{"compound": "Se₅TaV", "space_group": "I4mm", "method": "WC", "density of states within about 0.2 eV of the Fermi energy [states/eV per atom]": 0.663, "largest local spin magnetic moment μ_spin [Bohr magnetons]": 0.001}
{"compound": "hexagonal close-packed Ru", "system": "ε_biax = -2.4% in the (112̄0) plane", "method": "WC", "density of states within about 0.2 eV of the Fermi energy [states/eV per atom]": 0.769, "average vF [10⁵ m/s]": 6.721, "strain energy [meV per atom]": 37.44, "average in-plane stress (tensile positive) [GPa]": -19.03}
{"compound": "Ni4AgCuSn2", "space_group": "P4/mmm", "system": "+1% uniaxial strain along [100], other dimensions held", "method": "PBE", "density of states within about 0.2 eV of the Fermi energy [states/eV per atom]": 0.643}
{"compound": "B₄Fe₂Mo", "space_group": "Immm", "system": "uniaxially strained by -0.5% along [010]", "method": "PBEsol", "density of states within about 0.2 eV of the Fermi energy [states/eV per atom]": 0.546, "spin polarisation in the vicinity of the Fermi level [%]": -63.81, "largest local spin magnetic moment μ_spin [Bohr magnetons]": 0.726, "strain energy [meV per atom]": 0.259, "uniaxial stress (tension positive) [GPa]": -1.551}
{"compound": "β-AlCo", "method": "r²SCAN", "density of states within about 0.2 eV of the Fermi energy [states/eV per atom]": 0.357, "average vF [10⁵ m/s]": 3.266}
{"compound": "Hf2NbO6", "space_group": "P-3m1", "method": "r²SCAN", "density of states within about 0.2 eV of the Fermi energy [states/eV per atom]": 0.683}
{"compound": "B₂MnMo", "space_group": "I4̄m2", "method": "PBE", "density of states within about 0.2 eV of the Fermi energy [states/eV per atom]": 0.328, "spin polarisation in the vicinity of the Fermi level [%]": -29.70, "largest local spin magnetic moment μ_spin [Bohr magnetons]": 1.925}
{"compound": "Fe₂NiPt", "space_group": "Pmmm", "method": "PBEsol", "density of states within about 0.2 eV of the Fermi energy [states/eV per atom]": 0.633, "average vF [10⁵ m/s]": 4.072, "spin polarisation in the vicinity of the Fermi level [%]": -40.41, "largest local spin magnetic moment μ_spin [Bohr magnetons]": 2.670}
{"compound": "Ag4SnIn", "space_group": "R3", "system": "at 8 GPa", "method": "BLYP", "density of states within about 0.2 eV of the Fermi energy [states/eV per atom]": 0.303}
{"compound": "AgAl₃", "space_group": "P4/mmm", "method": "PBEsol", "density of states within about 0.2 eV of the Fermi energy [states/eV per atom]": 0.309, "average vF [10⁵ m/s]": 11.10}
{"compound": "FeH₄Ni", "space_group": "Cmmm", "method": "PBEsol", "density of states within about 0.2 eV of the Fermi energy [states/eV per atom]": 0.629, "spin polarisation in the vicinity of the Fermi level [%]": -74.30, "largest local spin magnetic moment μ_spin [Bohr magnetons]": 2.183}
{"compound": "GeSi3C4", "space_group": "Cm", "method": "GFN1-xTB (tight binding)", "density of states within about 0.2 eV of the Fermi energy [states/eV per atom]": 0.165}
{"compound": "NiSi", "space_group": "Pmmn", "system": "at 4 GPa", "method": "PBE", "density of states within about 0.2 eV of the Fermi energy [states/eV per atom]": 0.282, "average vF [10⁵ m/s]": 5.860}
{"compound": "rock salt InN", "system": "(001) in-plane biaxial strain of +1.5%, no out-of-plane cell relaxation", "method": "PBEsol", "remark": "doubtful", "density of states within about 0.2 eV of the Fermi energy [states/eV per atom]": 0.037}
{"compound": "body-centered cubic Sr", "system": "ε_biax = +1.6% in the (001) plane", "method": "PBEsol+SOC", "density of states within about 0.2 eV of the Fermi energy [states/eV per atom]": 1.163}
{"compound": "AgAu2Sn", "space_group": "Pmm2", "system": "+2.4% uniaxial strain along [010]", "method": "r2SCAN+rVV10", "density of states within about 0.2 eV of the Fermi energy [states/eV per atom]": 0.279}
{"compound": "Hg4S3Se", "space_group": "C2/m", "method": "PBE", "density of states within about 0.2 eV of the Fermi energy [states/eV per atom]": 0.452}
{"compound": "Ge₂VZn₂", "space_group": "Imm2", "method": "WC", "density of states within about 0.2 eV of the Fermi energy [states/eV per atom]": 0.783, "spin polarisation in the vicinity of the Fermi level [%]": 15.86, "largest local spin magnetic moment μ_spin [Bohr magnetons]": 1.481}
{"compound": "MnNi₂Zn", "space_group": "Pmmm", "system": "under +4.5% shear between [010] and [100]", "method": "PBE", "density of states within about 0.2 eV of the Fermi energy [states/eV per atom]": 0.443, "average vF [10⁵ m/s]": 4.510, "spin polarisation in the vicinity of the Fermi level [%]": 4.41, "largest local spin magnetic moment μ_spin [Bohr magnetons]": 3.308, "strain energy [meV per atom]": 8.973, "σ_shear [GPa]": 5.277}
{"compound": "HfSSe₃Ti", "system": "freestanding sheet", "method": "LDA", "remark": "doubtful", "density of states within about 0.2 eV of the Fermi energy [states/eV per atom]": 0.139}
{"compound": "CuO₂Sn", "system": "freestanding sheet, uniaxial Δa/a0 = -0.8%, with a the shortest lattice vector", "method": "PBEsol", "remark": "doubtful", "density of states within about 0.2 eV of the Fermi energy [states/eV per atom]": 0.246}
{"compound": "IrNiPt₂Si₄", "space_group": "Pm", "system": "ε_biax = -1.5% in the (001) plane", "method": "PBE", "density of states within about 0.2 eV of the Fermi energy [states/eV per atom]": 0.248}
{"compound": "P₂S₃Zr₃", "space_group": "P6̄2m", "system": "uniaxially strained by -1% along [0001]", "method": "LAK", "density of states within about 0.2 eV of the Fermi energy [states/eV per atom]": 0.142}
{"compound": "N₂WZr", "space_group": "P4/mmm", "method": "PBE", "density of states within about 0.2 eV of the Fermi energy [states/eV per atom]": 0.504, "average vF [10⁵ m/s]": 6.210}